ScHf₃Zr₄N₈ [No. 166]
functional: DFT-r2SCAN
N_3d(E_F) of Sc in states/(eV·Sc atom): 0.31
N_5d(E_F) of Hf in states/(eV·Hf atom): 0.36
N_4d(E_F) of Zr in states/(eV·Zr atom): 0.63
N_2p(E_F) of N in states/(eV·N atom): 0.10

Y₃Fe₂Ir₄ [No. 2]
functional: DFT-r2SCAN
N_4d(E_F) of Y in states/(eV·Y atom): 0.37
N_3d(E_F) of Fe in states/(eV·Fe atom): 0.58
N_5d(E_F) of Ir in states/(eV·Ir atom): 0.49

Sr₂Ir₃AuGe₄ [No. 115]
functional: DFT-r2SCAN
N_4d(E_F) of Sr in states/(eV·Sr atom): 0.49
N_5d(E_F) of Ir in states/(eV·Ir atom): 0.73
N_5d(E_F) of Au in states/(eV·Au atom): 0.17
N_4s(E_F) of Ge in states/(eV·Ge atom): 0.051
N_4p(E_F) of Ge in states/(eV·Ge atom): 0.46

Sc5TaN6 [C2/m]
functional: DFT-r2SCAN
N_3d(E_F) of Sc in states/(eV·Sc atom): 0.26
N_5d(E_F) of Ta in states/(eV·Ta atom): 0.55
N_2p(E_F) of N in states/(eV·N atom): 0.069

Sr₂PdSn₆ [No. 38]
functional: DFT-r2SCAN
N_4d(E_F) of Sr in states/(eV·Sr atom): 0.34
N_4d(E_F) of Pd in states/(eV·Pd atom): 0.18
N_5s(E_F) of Sn in states/(eV·Sn atom): 0.030
N_5p(E_F) of Sn in states/(eV·Sn atom): 0.35

Hf₃Fe₂Ga₆ [No. 59]
functional: DFT-r2SCAN
N_5d(E_F) of Hf in states/(eV·Hf atom): 0.57
N_3d(E_F) of Fe in states/(eV·Fe atom): 0.56
N_4s(E_F) of Ga in states/(eV·Ga atom): 0.015
N_4p(E_F) of Ga in states/(eV·Ga atom): 0.14

Hf2Te3Se [P-3m1]
functional: r2SCAN+rVV10
N_5d(E_F) of Hf in states/(eV·Hf atom): 0.10
N_5s(E_F) of Te in states/(eV·Te atom): 0.001
N_5p(E_F) of Te in states/(eV·Te atom): 0.064
N_4p(E_F) of Se in states/(eV·Se atom): 0.024

Y₆Rh₅Pd [No. 65]
functional: DFT-r2SCAN
N_4d(E_F) of Y in states/(eV·Y atom): 0.37
N_4d(E_F) of Rh in states/(eV·Rh atom): 0.47
N_4d(E_F) of Pd in states/(eV·Pd atom): 0.18